First-principles data

DFT-r2SCAN predicts that the (110) face of intermetallic TaFe in Pm$\bar{3}$m (thickness t = 10.7 Å) (remark: doubtful) has an orbital moment of the most magnetic element of 0.035 μB.
DFT-HSE06 predicts that In$_{6}$Al$_{5}$GeP$_{10}$Sb$_{2}$ in Cm (dopants far apart) has a density of states within about 0.4 eV of the Fermi level of 0.097 states/eV per atom.
rev-vdW-DF2 gives Sn3ReSe8 in Cm a computed band gap of 0.00 eV.
MS-B86bl gives the (100) face of intermetallic HfPt$_{2}$Cu in I4/mmm (thickness t = 7.9 Å) (remark: doubtful: it includes the strain energy of another functional's geometry) a surface energy of 2.41 J/m2.
GAM gives the (100) face of intermetallic U$_{2}$Co$_{2}$Al in P4/mbm (thickness t = 3.5 Å) (remark: doubtful) a work function of 3.30 eV.
DFT-HSE06 gives the (110) surface of TiTa2 in I4/mmm (7.0 Å film) (remark: doubtful: it includes the strain energy of another functional's geometry) a surface energy of 2.36 J/m2.
SG4 gives intermetallic BaPt$_{2}$Ga$_{2}$ in I4/mmm a density of states within about 0.4 eV of the Fermi level of 0.545 states/eV per atom.
DFT-r2SCAN predicts that the barium strontium calcium oxide Ba$_{4}$SrCaO$_{6}$ in C2/m has a volume of 19.3 Å³/atom.
DFT-HSE06 gives a neutral Pt-on-Co antisite in Y5Co2Pt in Fmmm (32-atom cell) a density of states within about 0.4 eV of the Fermi level of 0.672 states/eV per atom.
DFT-r2SCAN gives intermetallic CrPd$_{2}$Au in P4/mmm a transverse speed of sound in a polycrystal of 2.193 km/s and an elastic Debye temperature of 294.0 K.
DFT-r2SCAN predicts that a neutral vacancy on the Cd sublattice (next to 3 Se and 1 Te) in MgCd$_{4}$Se$_{2}$Te$_{3}$ in Cm (calculated in a cell of 30 atoms) (remark: doubtful: the moment doesn't fit the electron count, so bands are partly filled on this k-mesh) has a net spin moment of the cell of 1.405 μB and a largest spin moment on one atom of 0.263 μB.
DFT-PBEsol predicts that a neutral N interstitial in Ag2Cu in P4/mmm (24-atom cell) has a density of states within about 0.4 eV of the Fermi level of 0.310 states/eV per atom.